DFT results

A top Hf atom (originally bonded to 6 F) carrying 1 acac (the surface has 1 F fewer) on (-111) facet of HfF4 (1.78 nm² slab cell) was studied in r²SCAN+rVV10, where its Bader charge of the Hf atom equals 2.87 e, its total Bader charge of the ligands equals -0.55 e, its outward displacement of the Hf atom equals 0.05 Å, its length of the Hf atom's shortest bond to the surface equals 2.12 Å and its number of the Hf atom's remaining bonds to the surface equals 4. Within r²SCAN+rVV10, Hf on Ga's site in GaAlSb2 in P-4m2 (an ordered alloy) is found to have a Bader charge of the Hf atom (defect charge +1) of 1.61 e and a Bader charge of the Hf atom (defect charge 0) of 1.46 e.